DFT results

Crystal	Symmetry	System	Theory	Remark	D(E) averaged from about 0.4 eV below to about 0.4 eV above E$_{F}$ [states/eV per atom]
MoTa$_{2}$W$_{4}$	R-3m, rhombohedral	V$_{W}^{×}$ center (next to 3 Mo, 4 Ta and 7 W), 28-atom cell	HSE06	-	0.428
Au$_{3}$Zn	P-6m2, hexagonal	Ga$_{Zn}$ center, 1 in 9	r²SCAN	doubtful	0.333
BaNb4O6	P4/mmm	Pb substituting for Nb (5-fold site), 1 in 16	HSE06	-	0.145
S$_{5}$Se$_{5}$Ta$_{2}$W$_{3}$	Cm, monoclinic	-	r²SCAN+D3(BJ)-ATM	-	0.223